Computed values

r²SCAN gives the metal atom (of those within 4 Å) whose 1s level changes most at an O vacancy (charge +2) in a-InGaO (In:Ga = 2:1) (remark: such values missed their lab check, which had only other elements; a learned potential made the glass; some sites include a lasting rearrangement of the glass) an average magnitude of C_Q = e²qQ/h for ¹¹⁵In over the 5 sites with In–O coordination number 6 of 192 MHz.

LAK on r2SCAN geometries predicts that a metal with a share of the trapped electrons at interstitial H (charge -1; with two electrons trapped on metals) in amorphous In-Zn oxide (In:Zn = 1:2) (remark: such values missed their lab check, which had only other elements; a learned potential made the glass; most sites may ionize in a larger cell; most sites include a lasting rearrangement of the glass; most sites are probably less stable than at charge +1) has a mean magnitude of the ¹¹⁵In quadrupolar coupling constant C_Q over 32 sites where that atom is In of 285 MHz, a lowest absolute value of C_Q(¹¹⁵In) across 32 sites occupied by indium of 110 MHz, a maximum magnitude of the ¹¹⁵In quadrupolar coupling constant C_Q over 32 In sites of 508 MHz, a 1σ width of the distribution of indium-115 quadrupolar coupling (C_Q) magnitudes over 32 In sites of 102 MHz, an average magnitude of C_Q = e²qQ/h for ¹¹⁵In over the 12 sites with In–O coordination number 3 of 353 MHz and an average magnitude of C_Q = e²qQ/h for ¹¹⁵In over the 16 sites with In–O coordination number 4 of 268 MHz.

LAK on r2SCAN geometries predicts that the nearest metal to an H on metal at an O vacancy holding two H (charge 0) in amorphous In-Ga-Zn oxide (In:Ga:Zn = 2:1:2) (remark: such values missed their lab check, which had only other elements; a learned potential made the glass; some sites include a lasting rearrangement of the glass) has a mean magnitude of the ¹¹⁵In quadrupolar coupling constant C_Q over 7 sites where that atom is In of 281 MHz, a lowest absolute value of C_Q(¹¹⁵In) across 7 sites occupied by indium of 113 MHz, a maximum magnitude of the ¹¹⁵In quadrupolar coupling constant C_Q over 7 In sites of 465 MHz and a 1σ width of the distribution of indium-115 quadrupolar coupling (C_Q) magnitudes over 7 In sites of 131 MHz.

LAK on r2SCAN geometries predicts that the nearest metal to an H on metal at interstitial H (charge -1) in a-InGaO (In:Ga = 1:2) (remark: such values missed their lab check, which had only other elements; a learned potential made the glass; some sites include a lasting rearrangement of the glass; most sites probably have a lower form) has a mean magnitude of the ¹¹⁵In quadrupolar coupling constant C_Q over 10 sites where that atom is In of 275 MHz, a lowest absolute value of C_Q(¹¹⁵In) across 10 sites occupied by indium of 202 MHz, a maximum magnitude of the ¹¹⁵In quadrupolar coupling constant C_Q over 10 In sites of 390 MHz, a 1σ width of the distribution of indium-115 quadrupolar coupling (C_Q) magnitudes over 10 In sites of 63 MHz, a site-averaged ¹¹⁵In quadrupolar coupling magnitude abs(C_Q) over 3 sites bonded to 4 O and 1 H of 242 MHz and a site-averaged ¹¹⁵In quadrupolar coupling magnitude abs(C_Q) over 6 sites bonded to 5 O and 1 H of 273 MHz.

LAK on r2SCAN geometries predicts that a metal with a share of the trapped electrons at an O vacancy (charge 0) in a-InZnO (In:Zn = 2:1) (remark: such values missed their lab check, which had only other elements; a learned potential made the glass; some sites may ionize in a larger cell; some sites aren't minima in HSE06; some sites include a lasting rearrangement of the glass) has an average magnitude of C_Q = e²qQ/h for ¹¹⁵In over the 3 sites with In–O coordination number 5 of 133 MHz.

LAK on r2SCAN geometries gives a metal with a share of the trapped electrons at an O vacancy holding one H (charge -1; with two electrons trapped on metals) in amorphous oxide with a metal composition of In:Ga:Zn = 5:1:3 (remark: such values missed their lab check, which had only other elements; a learned potential made the glass; most sites may ionize in a larger cell; most sites are probably less stable than at charge +1) a mean magnitude of the ¹¹⁵In quadrupolar coupling constant C_Q over 30 sites where that atom is In of 257 MHz, a lowest absolute value of C_Q(¹¹⁵In) across 30 sites occupied by indium of 82 MHz, a maximum magnitude of the ¹¹⁵In quadrupolar coupling constant C_Q over 30 In sites of 431 MHz, a 1σ width of the distribution of indium-115 quadrupolar coupling (C_Q) magnitudes over 30 In sites of 88 MHz, an average magnitude of C_Q = e²qQ/h for ¹¹⁵In over the 20 sites with In–O coordination number 4 of 245 MHz and an average magnitude of C_Q = e²qQ/h for ¹¹⁵In over the 6 sites with In–O coordination number 5 of 203 MHz.